Calculated properties

Calculations on an O atom (bonded to 2 In and 2 Zn; to 3 In and 1 Zn without the defect; 3.67 Å from the defect) at interstitial H (charge +1; as a hydroxyl; nearest metals Zn at 2.4 Å, In at 2.5 Å, Ga at 2.6 Å, Ga at 2.9 Å and In at 2.9 Å) in non-crystalline In–Ga–Zn oxide with [In]:[Ga]:[Zn] = 3:1:2 with DFT-r2SCAN (remark: not checked against measurements; a learned potential made the glass; includes a lasting rearrangement of the glass; without the cell's charged background, about 0.2 eV higher per unit of positive charge; with the core hole its sign may differ) yield an initial-state O 1s binding-energy shift (relative to its element's mean in the defect-free film) of 0.36 eV and an initial-state O 1s binding-energy shift (relative to the same atom without the defect) of 0.29 eV.